Calculated properties

LaMnN2 (Pmmn) by r2SCAN shifted to the HSE06 gap -> refractive index for 589 nm light polarised parallel to the a-axis 4.16, index of refraction along b at a wavelength of 589 nm 4.26, refractive index along the c axis at 589 nm 3.77
KMgNpCl6 (P-31c) by r2SCAN+rVV10 shifted to the HSE06 gap -> real part of the refractive index at 589 nm with the electric field perpendicular to c 1.68, refractive index along the c axis at 589 nm 1.63
NaSrBiSe3 (P21/m) by r2SCAN+rVV10 shifted to the HSE06 gap -> refractive index for 589 nm light polarised at an angle of 34° to the a-axis 3.01, refractive index (589 nm, 34° from c) 3.06, index of refraction along b at a wavelength of 589 nm 3.28
TlBiCo2Cl8 (R-3) by r2SCAN+U+rVV10 shifted to the HSE06 gap -> real part of the refractive index at 589 nm with the electric field perpendicular to c 2.02, refractive index along the c axis at 589 nm 2.05
PdTeI2 (P-1) by r2SCAN+rVV10 shifted to the HSE06 gap -> refractive index for 589 nm light polarised at an angle of 24° to the a-axis 3.66, index of refraction at 27° to the b-axis for a wavelength of 589 nm 4.32, refractive index (589 nm, 10° from c) 4.98
CeThTiN4 (Cmcm) by r2SCAN shifted to the HSE06 gap -> refractive index for 589 nm light polarised parallel to the a-axis 3.62, index of refraction along b at a wavelength of 589 nm 4.30, refractive index along the c axis at 589 nm 3.45
CuScSb2S5 (Cmc21) by r2SCAN+rVV10 shifted to the HSE06 gap -> refractive index for 589 nm light polarised parallel to the a-axis 3.58, index of refraction along b at a wavelength of 589 nm 3.31, refractive index along the c axis at 589 nm 3.43
Na4GaCl5 (C2/m) by r2SCAN shifted to the HSE06 gap -> index of refraction along b at a wavelength of 589 nm 1.76, index of refraction for 589 nm light polarized perpendicular to the bc-plane 1.77, refractive index along the c axis at 589 nm 1.78
RbK2CdH5 (I4/mcm) by r2SCAN shifted to the HSE06 gap -> real part of the refractive index at 589 nm with the electric field perpendicular to c 1.74, refractive index along the c axis at 589 nm 1.76
SrNiRuO6 (C2) by r2SCAN+U shifted to the HSE06 gap -> refractive index (589 nm, 30° from c) 2.29, refractive index for 589 nm light polarised at an angle of 29° to the a-axis 2.42, index of refraction along b at a wavelength of 589 nm 2.66
PbCeV2O8 (I-4m2) by r2SCAN shifted to the HSE06 gap -> real part of the refractive index at 589 nm with the electric field perpendicular to c 2.77, refractive index along the c axis at 589 nm 2.95
K3Ca2NbO6 (C2/m) by r2SCAN shifted to the HSE06 gap -> refractive index at 589 nm normal to the ab plane 1.86, index of refraction along b at a wavelength of 589 nm 1.90, refractive index for 589 nm light polarised parallel to the a-axis 1.90
LiNiPdO4 (Imma) by r2SCAN+U shifted to the HSE06 gap -> refractive index for 589 nm light polarised parallel to the a-axis 2.76, index of refraction along b at a wavelength of 589 nm 2.81, refractive index along the c axis at 589 nm 2.58
Ba2ScNpO6 (C2/m) by r2SCAN shifted to the HSE06 gap -> refractive index n for 589 nm light polarised almost normal to the a–b plane 2.06, index of refraction along b at a wavelength of 589 nm 2.08, refractive index for 589 nm light polarised at an angle of 6° to the a-axis 2.08
BiMn2O2(AsO4) (Pnma) by r2SCAN+U shifted to the HSE06 gap -> refractive index for 589 nm light polarised parallel to the a-axis 1.97, index of refraction along b at a wavelength of 589 nm 2.04, refractive index along the c axis at 589 nm 2.03
YAuTe2 (P-421m) by r2SCAN+rVV10 shifted to the HSE06 gap -> real part of the refractive index at 589 nm with the electric field perpendicular to c 4.32, refractive index along the c axis at 589 nm 4.20
BaCaGaF7 (P2/c) by r2SCAN shifted to the HSE06 gap -> refractive index for 589 nm light polarised at an angle of 26° to the a-axis 1.50, index of refraction along b at a wavelength of 589 nm 1.50, refractive index (589 nm, 13° from c) 1.51
C8H10O8P2U (P21/c) by r2SCAN+rVV10 shifted to the HSE06 gap -> refractive index (589 nm, 34° from c) 1.65, index of refraction along b at a wavelength of 589 nm 1.82, refractive index for 589 nm light polarised at an angle of 39° to the a-axis 1.83
SrSn(PO4)2 (P-3) by r2SCAN shifted to the HSE06 gap -> real part of the refractive index at 589 nm with the electric field perpendicular to c 1.67, refractive index along the c axis at 589 nm 1.72
RbTlCO3 (C2/m) by r2SCAN shifted to the HSE06 gap -> refractive index (589 nm, 65° from c) 1.72, index of refraction along b at a wavelength of 589 nm 1.82, refractive index for 589 nm light polarised at an angle of 25° to the a-axis 1.87
AgHg3Cl8 (P-1) by r2SCAN+rVV10 shifted to the HSE06 gap -> refractive index n for 589 nm light polarised almost normal to the a–b plane 1.98, refractive index for 589 nm light polarised at an angle of 28° to the a-axis 2.18, index of refraction at 34° to the b-axis for a wavelength of 589 nm 2.35
Rb3VO2S2 (Fmm2) by r2SCAN+rVV10 shifted to the HSE06 gap -> refractive index for 589 nm light polarised parallel to the a-axis 1.87, index of refraction along b at a wavelength of 589 nm 2.10, refractive index along the c axis at 589 nm 1.95
FrAlSe2 (C2/c) by r2SCAN+rVV10 shifted to the HSE06 gap -> index of refraction for 589 nm light polarized perpendicular to the bc-plane 2.08, index of refraction along b at a wavelength of 589 nm 2.09, refractive index along the c axis at 589 nm 2.17
Ca2OsIO6 (C2/m) by r2SCAN shifted to the HSE06 gap -> refractive index for 589 nm light polarised at an angle of 15° to the a-axis 1.98, refractive index (589 nm, 44° from c) 2.30, index of refraction along b at a wavelength of 589 nm 3.01
NASICON-type NaSn2(PO4)3 (R-3c) by r2SCAN shifted to the HSE06 gap -> real part of the refractive index at 589 nm with the electric field perpendicular to c 1.60, refractive index along the c axis at 589 nm 1.61
Tl4YNp3Se8 (R-3m) by r2SCAN+rVV10 shifted to the HSE06 gap -> real part of the refractive index at 589 nm with the electric field perpendicular to c 3.85, refractive index along the c axis at 589 nm 2.95
NaMg2MnBr8 (P2/m) by r2SCAN+U+rVV10 shifted to the HSE06 gap -> refractive index for 589 nm light polarised at an angle of 17° to the a-axis 1.76, index of refraction along b at a wavelength of 589 nm 1.98, refractive index (589 nm, 15° from c) 1.86
C8H5BrN2S (P-1) by r2SCAN+rVV10 shifted to the HSE06 gap -> index of refraction at 17° to the b-axis for a wavelength of 589 nm 1.61, refractive index for 589 nm light polarised at an angle of 39° to the a-axis 2.07, refractive index (589 nm, 30° from c) 2.49
Ag2CuFeO4 (P2/m) by r2SCAN+U shifted to the HSE06 gap -> refractive index for 589 nm light polarised at an angle of 39° to the a-axis 3.52, refractive index (589 nm, 33° from c) 3.17, index of refraction at 36° to the b-axis for a wavelength of 589 nm 3.45
MnSc2Se2S2 (Cm) by r2SCAN shifted to the HSE06 gap -> refractive index (589 nm, 31° from c) 3.07, index of refraction along b at a wavelength of 589 nm 3.17, refractive index for 589 nm light polarised at an angle of 59° to the a-axis 3.34
NH4C2HO4 (P21/c) by r2SCAN+rVV10 shifted to the HSE06 gap -> refractive index (589 nm, 40° from c) 1.42, refractive index for 589 nm light polarised at an angle of 49° to the a-axis 1.58, index of refraction along b at a wavelength of 589 nm 1.71
C5H5NO3SZn (P21/c) by r2SCAN+rVV10 shifted to the HSE06 gap -> index of refraction along b at a wavelength of 589 nm 1.68, refractive index for 589 nm light polarised parallel to the a-axis 1.80, refractive index at 589 nm normal to the ab plane 1.86